Computed values

1. orthorhombic Pb₇Se₄Te₃ in Immm, neutral native Te interstitial (Teᵢ), 28-atom supercell, elemental reference states: DFT (PBEsol) (remark: doubtful: the cell, or its vacuum, may be too small for this result) E_form 1.97 eV
2. tetragonal Zr₂PtGe₂ in P4/mbm: HSE06 hybrid DFT calculated bandgap energy 0.00 eV
3. Ta₂Nb₂C₃, thin film exposing the (11-20) face, slab thickness of about 8 Å, indexed in the ordered cell, Ta atoms nearest the surface replaced with V: DFT (PBEsol) vacuum work function 3.81 eV
4. trigonal RbMgCrBr₆(11-20) surface in P312, 13.3 Å thick film: optPBE-vdW maximum atom-resolved spin moment 2.909 μB
5. Zr8Ga4CN3 in P-3m1, neutral Ga vacancy (site 2 of 2), 48-atom cell: DFT (PBEsol) average DOS within approximately ±0.4 eV of the Fermi level 0.401 states/eV per atom
6. monoclinic Fe₃Co₂Ni₇ in Pm: MS-B86bl average DOS within approximately ±0.4 eV of the Fermi level 0.567 states/eV per atom, spin polarization near EF -44.49 %, maximum atom-resolved spin moment 2.954 μB
7. monoclinic InAl₇N₈ in Pm, C on the N site (CN) (site 2 of 8), 1 of 16 replaced: MACE-MPA-0 (machine-learned potential) substitution energy E_sub 3.26 eV
8. rhombohedral CdHg₃STe₃ in R3m: HSE06 hybrid DFT calculated largest eigenvalue gap in the neighborhood of the Fermi level 0.289 eV, calculated energy gap between occupied and unoccupied states 0.289 eV
9. tetragonal Y₂RuCoSi₂ in P-4m2, neutral Si-on-Co antisite defect (SiCo), 24-atom supercell, elemental reference states: WC (remark: doubtful: it includes the strain energy of another functional's geometry) E_form 1.08 eV
10. tetragonal LaRh₂P₂(1 0 0) surface in I4/mmm, 6.2 Å thick film: optB88-vdW vacuum work function 3.95 eV
11. sellaite (MgF₂), (1 1 0) surface, 9.8 Å thick film: DFT (PBEsol) ionization energy 8.77 eV
12. hexagonal In₂Se in P6₃/mmc, neutral In-site vacancy (VIn), In-rich limit, 24-atom supercell: AM05 (remark: doubtful: it includes the strain energy of another functional's geometry) E_form -0.05 eV